## Mn3FeTe4 in P-3m1, (10-10)-oriented surface, 7.1 Å thick film
GGA-PBEsol results
surface energy: 0.66 J/m2

## SnPtS2Te2 in Cm, chlorine atom occupying a tellurium lattice site (ClTe) (site 3 of 3), 1/8 substitution
GGA-PBE results
calculated gap between filled and empty levels: 0.000 eV

## Rb2Sn2O3 in R-3m, neutral tin vacancy (VSn), 28-atom simulation cell
GGA-PBEsol results
remark: doubtful: the moment doesn't fit the electron count, so bands are partly filled on this k-mesh
net spin moment of the cell: 0.999 μB
largest spin moment on one atom: 0.062 μB

## Ta4Nb2O15 in Cm
GGA-PBEsol results
mean electron mass: 1.79 m_e